Computed values

formula & symmetry & case & method & remark & defect formation energy [eV] \\
\hline
germanium carbide (GeC) & P2/m & neutral V$_\text{Ge}$ (site 1 of 2), 32-atom cell, Ge-rich & vdW-DF-cx & doubtful: it includes the strain energy of another functional's geometry & 2.84 \\
La$_5$PSe$_4$ & I4/mmm & neutral Se$_\text{i}$, 30-atom cell, from the pure elements & PET-OMAD-S (machine-learned potential) & - & -0.15 \\
TaCo$_2$Al$_5$ & I4/mmm & neutral V$_\text{Co}$, 40-atom cell, from the pure elements & r2SCAN+rVV10 & - & 1.33 \\
Rb$_2$ZnPo$_2$ & Ibam & neutral V$_\text{Rb}$, 30-atom cell, from the pure elements & r2SCAN & - & 2.95 \\